## ZrSn2S2Se4 (space group #12), atomically thin sheet, 1-layer-thick film
rVV10 results
ionization potential: 6.02 eV

## RhGe4 (space group P3121), (10-10) surface, 14.3 Å film
hybrid DFT (HSE06) results
remark: doubtful: it includes the strain energy of another functional's geometry
E_surf: 1.09 J m-2